First-principles data

* cubic Sr2RhTaO6 in Fm-3m: r²SCAN density of states effective mass for electrons 4.0 m₀, conduction band effective density of states Nc at 300 K 2e+20 cm^-3, energy difference between the first and second conduction bands 0.00 eV, mh 2.1 m₀, m*_DOS,h 11 m₀, effective density of states for holes at T = 300 K 9.8e+20 cm^-3
* K3USn2Te6 in C2/m: r2SCAN+rVV10 density of states effective mass for electrons 4.2 m₀, conduction band effective density of states Nc at 300 K 2.2e+20 cm^-3, energy distance to the next-lowest conduction band with the same spin orientation 0.01 eV, mh 1.0 m₀, m*_DOS,h 2.4 m₀, effective density of states for holes at T = 300 K 9.2e+19 cm^-3
* monoclinic Na2USb2S6 in C2/m: r2SCAN+rVV10 density of states effective mass for electrons 13 m₀, conduction band effective density of states Nc at 300 K 1.2e+21 cm^-3, energy distance to the next-lowest conduction band with the same spin orientation 0.27 eV, mh 2.8 m₀, m*_DOS,h 4.8 m₀, effective density of states for holes at T = 300 K 2.6e+20 cm^-3
* tetragonal CaSnTe2 in P4/mmm: r2SCAN+rVV10 density of states effective mass for electrons 0.44 m₀, conduction band effective density of states Nc at 300 K 7.4e+18 cm^-3, energy difference between the first and second conduction bands 0.00 eV, mh 0.058 m₀, m*_DOS,h 0.087 m₀, effective density of states for holes at T = 300 K 6.4e+17 cm^-3
* hexagonal Dy2OSeF2 in P6_3/m: r²SCAN density of states effective mass for electrons 3.5 m₀, conduction band effective density of states Nc at 300 K 1.7e+20 cm^-3, energy difference between the first and second conduction bands 0.00 eV, mh 1.3 m₀, m*_DOS,h 5.0 m₀, effective density of states for holes at T = 300 K 2.8e+20 cm^-3
* Rb4PbU3S12 in Im-3m: r2SCAN+rVV10 density of states effective mass for electrons 7.4 m₀, conduction band effective density of states Nc at 300 K 5e+20 cm^-3, energy difference between the first and second conduction bands 0.00 eV, mh 0.63 m₀, m*_DOS,h 3.3 m₀, effective density of states for holes at T = 300 K 1.5e+20 cm^-3
* monoclinic Li2YInS4 in P2/m: r²SCAN density of states effective mass for electrons 0.59 m₀, conduction band effective density of states Nc at 300 K 1.1e+19 cm^-3, energy difference between the first and second conduction bands 1.56 eV, mh 1.0 m₀, m*_DOS,h 2.2 m₀, effective density of states for holes at T = 300 K 8.4e+19 cm^-3
* monoclinic Ba2LaInTe4 in P2/m: r2SCAN+rVV10 density of states effective mass for electrons 0.67 m₀, conduction band effective density of states Nc at 300 K 1.4e+19 cm^-3, energy difference between the first and second conduction bands 1.19 eV, mh 0.43 m₀, m*_DOS,h 0.44 m₀, effective density of states for holes at T = 300 K 7.3e+18 cm^-3